Crystal & System & Theory & Remark & Harmonic free energy of adsorption at 10 Pa (200 °C) [eV] & Harmonic free energy of adsorption at 10 Pa (300 °C) [eV] & Harmonic free energy of adsorption at 10 Pa (400 °C) [eV] \\
\hline
AlCl adsorbate on the Al/Ru-terminated RuAl(110) facet & - & RPBE//rev-vdW-DF2 & the same calculation in rev-vdW-DF2 missed its lab check on binding energies & -1.45 & -1.21 & -0.98 \\
Ir(100) with adsorbed MeCpH & MeCpH: 1-methylcyclopentadiene & r²SCAN+rVV10//rev-vdW-DF2 & the same calculation in rev-vdW-DF2 missed its lab check on binding energies & -2.03 & -1.72 & -1.42 \\
Al(Me-amd)(CH3)2 adsorbed on Al-terminated Ni2Al3(10-11) & Me-amd: N,N'-dimethylacetamidinate & optB88-vdW//rev-vdW-DF2 & the same calculation in rev-vdW-DF2 missed its lab check on binding energies & -0.73 & -0.37 & -0.02 \\
AlH2(CH3) adsorbed on Al/Cu-terminated η2-CuAl(001) (axes b < c < a) & - & optB88-vdW//rev-vdW-DF2 & the same calculation in rev-vdW-DF2 missed its lab check on binding energies & -0.89 & -0.63 & -0.37 \\